First-principles data

1. W(110) coating on ZrSiO4(101) (zircon structure): r2SCAN+rVV10 (remark: this method failed a lab check: a work of adhesion's change between two substrates) ideal work of separation (W_sep) 1.76 J m-2, work of adhesion (capped at twice the metal surface energy) 1.76 J m-2, Young contact angle θY 123 °